Computed values

Formula	System	Functional	Remark	Ea,app (from the gas-phase reactant) [eV]
reaction Rh(C2H4)2(Cp)* → Rh(C2H4)(Cp)* + C2H4* on Rh(111) precovered with 1.9 (Cp) per nm²	cell cross-section 1.57 nm^2	rev-vdW-DF2	this method missed its lab check on clean surfaces' barriers; any barrier to entering the layer is left out; only an estimate, as no saddle converged	0.10
formation of CH₂OH* and H* from CH₃OH* on the Ru(0001) slab with EtCp preadsorbed at a surface density of 1.9 nm⁻²	cell cross-section 1.59 nm^2	RPBE//rev-vdW-DF2	any barrier to entering the layer is left out	1.29
CH₃CH₂OH* → CH₃CHOH* + H* on Mo(110) precovered with 10.7 F/nm²	cell cross-section 1.12 nm^2	optB88-vdW//rev-vdW-DF2	the same calculation in rev-vdW-DF2 missed its lab check on clean surfaces' barriers; the layer has a lower arrangement that the search missed; the barrier may be too high, as the path starts above the reactants' lowest state; the layer rearranges into a higher form than its reference, and a lower one may exist; any barrier to entering the layer is left out	-0.01
reaction HI* → H* + I* on Al/Ni-terminated NiAl(110) precovered with 4.3 I per nm²	cell cross-section 0.94 nm^2	r²SCAN+rVV10//rev-vdW-DF2	the same calculation in rev-vdW-DF2 missed its lab check on clean surfaces' barriers; any barrier to entering the layer is left out; the top lies below the separated reactants or products	-0.29